Task: estimate the B3LYP-D4/C-PCM result for the second transition state in the aqueous cleavage of the Si-O bond of Si(OH)2-O in the ring Si(OH)2O(SiH2O)2 (a cluster model of strained SiO2) by HO2⁻ (keeping its O-O bond) (3 further explicit waters, etchant at 1 mol/L, associative path; at this point: Si-O breaks).
Answer: Si–O_LG distance (LG: leaving group) 2.301 Å and magnitude of the unstable-mode frequency 204 1/cm

Q: What does LAK on r2SCAN geometries give for an In atom (with a share of the trapped electrons; neighbours O at 2.15, 2.17 and 2.22 Å; nearest metal In at 2.98 Å; 1.74 Å from the defect) at an O vacancy holding one H (charge -1; as H on metal; the missing O was bonded to 4 In; nearest metals In at 1.7 Å, In at 1.9 Å, In at 2.6 Å, In at 2.6 Å and In at 4.0 Å) in a-InGaZnO (In:Ga:Zn = 10:1:1) (remark: such values missed their lab check, which had only other elements; a learned potential made the glass; it may ionize in a larger cell; metals trap two of the electrons, and in HSE06 such forms are almost never as stable as charge +1)?
A: The ¹¹⁵In quadrupolar coupling constant C_Q is -293 MHz and the asymmetry parameter η of the electric field gradient tensor is 0.62.

Q: What does HSE06 give for a substitutional Se on the site of a threefold N with two Al and one Ga neighbours, near the Si3N4/polar Al0.25Ga0.75N interface (distance from interface 2 1.0 Å, within Al0.25Ga0.75N, (000-1) N-face in contact with Si3N4) (remark: one site in one model; the carrier is trapped on other atoms nearby; its depth differs with its charge; this method missed its lab check)?
A: The defect transition level (+2/+1) above E_V of Al0.25Ga0.75N is 0.98 eV.

Task: estimate the HSE06 on r2SCAN+rVV10 geometries result for wurtzite AlN alloyed with Ca at 2.08% of the metal sites and O at 2.08% of the non-metal sites (no applied stress, one quasirandom Al47CaN47O supercell, single-domain homogeneous reversal by way of the h-BN-type structure) (remark: not checked against measurements).
Answer: polarization switching barrier 216.5 meV per formula unit

Q: What does r2SCAN give for an O atom (bonded to 1 In and 3 Zn; 3.94 Å from the defect) at an O vacancy holding one H (charge +1; as H on metal; the missing O was bonded to 1 In and 3 Zn; nearest metals Zn at 2.1 Å, Zn at 2.2 Å, Zn at 2.4 Å, In at 2.4 Å and Zn at 3.1 Å) in amorphous InZnO_x (In/Zn = 1/5) (remark: not checked against measurements; a learned potential made the glass; without the cell's charged background, about 0.2 eV higher per unit of positive charge; with the core hole its sign may differ)?
A: The initial-state chemical shift of the O 1s binding energy from its mean in the defect-free film is -0.39 eV and the initial-state contribution to the O 1s binding energy shift, referenced to the same atom with no defect present is 0.25 eV.

Task: estimate the ωB97M-V//ωB97X-D3(BJ) result for the reactant complex of the gas-phase oxidative addition Ir(Me-amd)(CO) + H2O → IrH(Me-amd)(OH)(CO) (singlet; Me-amd: N,N'-dimethylacetamidinate) (remark: not checked against measurements).
Answer: H − H(separated reactants) at 298 K -101.1 kJ mol⁻¹

Q: What does PBEsol ΔSCF on r2SCAN+rVV10 geometries give for an N atom (bonded to 2 C and Hf) of intact adsorbed Hf(NMe2)4 on bare AlN(10-10) (coverage 0.59 per nm²) (remark: not checked against measurements; partly dissociated, with a bond stretched by over 18%)?
A: The N 1s XPS chemical shift vs. N bonded to 2 C and one Hf in gaseous tetrakis(dimethylamido)hafnium is 0.13 eV.

Task: estimate the rev-vdW-DF2 result for subsurface interstitial H in the TiN(100) slab (1.4 × 10¹⁴ H atoms/cm², most stable position down to a depth of 2.15 Å) (remark: this method missed its lab check on pure metals; reference state: run without spin, though it may be magnetic).
Answer: energy relative to the adsorbed state H* 1.74 eV

Q: What does HSE06 give for the complex formed by a H interstitial and interstitial N in alpha-gallium mononitride (spin magnetic moments of 1 and 0 μB in charge states +1 and 0, respectively) (remark: such energies were too low in their lab check)?
A: The E_em for electron capture at q = +1 (vertical, if radiative) is 0.67 eV, the vertical electron photoionization energy of the defect in charge state 0 is 2.45 eV, the vertical emission energy for radiative hole capture at charge state 0 is 0.76 eV and the E_opt (vertical), hole photoionization to the valence band from charge +1 is 2.55 eV.

Task: estimate the r2SCAN+rVV10 result for a gain peak (mostly the C-H stretch of CH bonded to two C and Ru) in the infrared difference spectrum (after less before, reacting groups only, field normal to the surface, 20 cm-1 line width) of the step RuCp2 → C10H9Ru* + H* (RuCp2 dissociates at a C-H bond of a ring) on bare Ru(0001) surface (cell area 1.0 nm²) (remark: not checked against measurements; the product may have lower forms).
Answer: IR band strength gained per cell, quoted for a single line with the same peak height 3.7 km/mol

Q: What does HSE06 give for a Sb dopant on a Si site in sinoite (disilicon dinitride oxide) (spin magnetic moments of 1 and 0 μB in charge states 0 and -1, respectively) (remark: such barriers missed their lab check, and real ones can be far lower)?
A: The height of the crossing point above the initial-state minimum in the configuration coordinate diagram, electron capture at q = 0 is 0.92 eV, the Marcus-theory energy barrier to electron capture, initial charge 0 is 0.78 eV and the hole capture barrier from Marcus theory (initial charge state -1) is 0.74 eV.

Q: What does r2SCAN+rVV10 give for one HF molecule on a free-standing h-BN sheet one atomic layer thick with a hole made by removing one N atom and its three nearest neighbours, its 6 edge atoms each bearing a single H (at the transition state for permeation)?
A: The average in-plane displacement of the opening's nearest atoms away from the guest is 0.02 Å, the maximum displacement of the membrane atoms is 0.93 Å, the sheet deformation energy is 0.55 eV and the net magnetic moment is 0.00 μB.

Q: What does PBEsol + non-self-consistent spin-orbit coupling on rescaled r2SCAN geometries give for an unsupported (110) film with a thickness of 1.25 nm, made of cubic osmium monosilicide (Pm-3m) (number of atomic layers: 6, T: 300 K, transport axis: [001]) (remark: not checked against measurements)?
A: The ballistic conductance divided by width (G_b/W) is 9.75 G₀/nm, the G_ballistic/A is 0.606 ×10¹⁵ S/m², the ballistic conductance per unit area relative to bulk is 1.71 and the relative conductivity σ/σ_bulk (constant-τ approximation, same τ for both) is 1.06.

Q: What does transition-state theory with Eckart tunneling on r2SCAN-D4//ωB97X-D3(BJ) give for OsO4 + HI → OsO3(OH)I (addition, gas phase) (remark: not checked against measurements; may be far slower at low pressure)?
A: The log₁₀ of the rate coefficient in cm³ molecule⁻¹ s⁻¹ at 100 °C in the high-pressure limit is -21.1, the log₁₀ of the rate coefficient in cm³ molecule⁻¹ s⁻¹ at 200 °C in the high-pressure limit is -19.3, the log₁₀ of the rate coefficient in cm³ molecule⁻¹ s⁻¹ at 300 °C in the high-pressure limit is -18.1 and the log₁₀ of the rate coefficient in cm³ molecule⁻¹ s⁻¹ at 400 °C in the high-pressure limit is -17.2.

Task: estimate the r2SCAN with a full core hole result for an O atom (neighbours Ga at 1.87 Å (which has 4 O), In at 2.13 Å (6 O), In at 2.16 Å (5 O)) in a-InGaZnO (In:Ga:Zn = 4:2:3) (quenched sample no. 6, free of defects, convolved with a 1 eV broadening function, energies calibrated on the observed peak of ZnO) (remark: not checked against measurements; a learned potential made the glass).
Answer: cross section at the 1st of 4 maxima in the O K-edge NEXAFS spectrum 0.96 Mb, O K-edge XAS peak cross-section (peak 2 of 4) 0.74 Mb, O K-edge absorption cross section at the 3rd of 4 peaks 0.42 Mb and maximum cross-section of the 4th of 4 peaks in the O K-edge absorption spectrum 0.48 Mb

Q: What does HSE06 ΔSCF on r2SCAN geometries give for a Zn atom (neighbours O at 2.01, 2.10, 2.11, 2.14 and 2.19 Å; nearest metal Zn at 3.01 Å) in a-InGaZnO (In:Ga:Zn = 2:3:1) (non-defective cell, melt-quench realization 3) (remark: not checked against measurements; a learned potential made the glass)?
A: The E_B(Zn 2p) − ⟨E_B(Zn 2p, defect-free film)⟩ is 0.14 eV.